Calculated properties

* amorphous InGaZnO_x (In/Ga/Zn molar ratio 2/1/1), In atom (bonded to 5 O; 3.07 Å from the defect) at an O vacancy with one H 2.6 Å away (charge -1; as H on metal; the missing O was bonded to 3 In; the metals nearest to the vacant site are In at 1.7 Å, In at 1.8 Å, In at 2.3 Å, In at 3.1 Å and Ga at 3.4 Å): r²SCAN (remark: such values missed their lab check, which had only other elements; a learned potential made the glass; it may ionize in a larger cell; metals trap two of the electrons, and in HSE06 such forms are almost never as stable as charge +1) C_Q(¹¹⁵In) 83 MHz, quadrupole asymmetry parameter η 0.34
* 4H-SiC (space group P6_3mc), complex formed by oxygen on the carbon site and scandium on the silicon site (O_{C}–Sc_{Si}), ground-state structure at each charge state q: HSE06 (remark: not checked against measurements) lowest principal value of the force dipole tensor at defect charge q = 0 (positive when it dilates the crystal) 7.7 eV, middle principal value of the elastic dipole tensor P_ij at q = 0 (positive = expands the crystal) 10.6 eV, largest principal value of the elastic dipole tensor in charge state 0 (positive for lattice expansion) 24.4 eV
* C2H2 adsorbed on CoSi2(110) exposing both Co and Si atoms: rev-vdW-DF2 shortest adsorbate-to-substrate C–Si bond distance 1.88 Å, shortest adsorbate-to-substrate C–Co bond distance 2.07 Å, C–H bond length in the adsorbate 1.10 Å, C–C bond length in the adsorbate 1.41 Å
* atomic O coadsorbed with acetylacetonate on Mo(321) (acac preadsorbed at 1.8 per nm²), 1.67 nm² cell, acac: acetylacetonate: optB88-vdW//rev-vdW-DF2 (remark: the same calculation in rev-vdW-DF2 missed its lab check on clean surfaces; the layer has a lower arrangement that the search missed) formation energy relative to H2O(g) and H2(g) -2.00 eV